First-principles data

A Cl atom (bonded to Ti, and to Ir of the surface; one of 2 alike) of intact adsorbed TiCl4 on O-covered Ir(111) (0.25 ML, fcc sites, 2×2) (adsorbate coverage of 0.98 per nm²) was studied in r2SCAN ΔSCF on r2SCAN+rVV10 geometries (remark: its lab check passed, but had no case like this), where its core-level Cl 2p3/2 binding energy (from the Fermi level, calibrated to one measured line) equals 198.07 eV.